DFT results

When the trititanium aluminide (101̄0) surface (#194) (d_slab = 9.9 Å) is calculated with DFT-r2SCAN, the average nearest-neighbour interatomic distance is 2.741 Å, the z_max − z_min of the slab's atomic positions is 8.140 Å and the shortest nearest-neighbor distance is 2.683 Å.
When the Sr₄Mg₃Ag (110) surface (#123) (d_slab = 11.4 Å) is calculated with DFT-r2SCAN, the average nearest-neighbour interatomic distance is 3.387 Å, the z_max − z_min of the slab's atomic positions is 9.386 Å and the shortest nearest-neighbor distance is 3.230 Å.
When the Au₄Al (010) surface (#65) (d_slab = 4.9 Å) is calculated with DFT-r2SCAN, the average nearest-neighbour interatomic distance is 2.609 Å, the z_max − z_min of the slab's atomic positions is 2.968 Å and the shortest nearest-neighbor distance is 2.606 Å.
We ran DFT-r2SCAN on the SrScPt₂Ga₂ (112̄0) surface (#164) (d_slab = 8.8 Å) and found that its average nearest-neighbour interatomic distance is 2.667 Å, its z_max − z_min of the slab's atomic positions is 6.809 Å and its shortest nearest-neighbor distance is 2.464 Å.
We ran DFT-HSE06 on the (010) surface of Ca6SeTe5 (C2/m) (19.8 Å film) and found that its average nearest-neighbour interatomic distance is 3.068 Å, its z_max − z_min of the slab's atomic positions is 18.06 Å and its shortest nearest-neighbor distance is 2.891 Å.
We ran DFT-PBEsol on the (100) surface of Au2In (Cmc21) (4.4 Å film) (remark: doubtful: the cells may differ in a second way, such as a distortion that only some of them made, so their differences needn't come from the stated change) and found that its average nearest-neighbour interatomic distance is 2.780 Å, its z_max − z_min of the slab's atomic positions is 3.450 Å and its shortest nearest-neighbor distance is 2.761 Å.
We ran DFT-r2SCAN on the IrIn₅ (100) surface (#140) (d_slab = 3.5 Å) and found that its average nearest-neighbour interatomic distance is 2.710 Å, its z_max − z_min of the slab's atomic positions is 2.232 Å and its shortest nearest-neighbor distance is 2.655 Å.
We ran DFT-PBEsol on the Ni₂In₂Bi (112̄0) surface (#156) (d_slab = 6.6 Å) and found that its average nearest-neighbour interatomic distance is 2.621 Å, its z_max − z_min of the slab's atomic positions is 4.905 Å and its shortest nearest-neighbor distance is 2.507 Å.